Simulation summary

With r²SCAN+rVV10, we obtain for the (110) surface of La2Pd2Bi [P4/mbm] (ending in La over 2 Bi and, on the other side, ending in Pd over La2Pd2) a mean surface energy of 1.14 J/m² and a mean tensile surface stress averaged over directions of 1.2 N/m.